Simulation summary

NiPtGeSi [Pmm2], pressure: 7.5 GPa | SevenNet-0 (machine-learned potential) | frequency of the lowest Γ-point optical mode (negative values denote imaginary frequencies) 109.3 1/cm
Ir2TaB4 [Immm], using the TaCo2B4 cell parameters | HSE06 | density of states within about 0.2 eV of the Fermi energy 0.120 states/eV per atom
Al2Ag2Mg [C2/m], (001) biaxial strain, ε = +2.4% | r²SCAN (remark: doubtful) | E(ε) − E(0) 6.232 meV/atom
ThGeSe [I4/mmm] | HISS | density of states within about 0.4 eV of the Fermi energy 0.129 states/eV per atom
HfGe2 [Fddd] | LAK (remark: doubtful: it includes the strain energy of another functional's geometry) | E_form -0.30 eV/atom
Bi2Ca2O7 [C2/m], using the Ca2V2O7 cell parameters | PBEsol | frequency of the lowest Γ-point optical mode (negative values denote imaginary frequencies) -117.2 1/cm
B2CS [I-42d] | PBEsol | volume 8.7 Å³/atom
SnSi4Ge2C [Pm], (001) biaxial strain, ε = +1% | HSE06 | frequency of the lowest Γ-point optical mode (negative values denote imaginary frequencies) 55.18 1/cm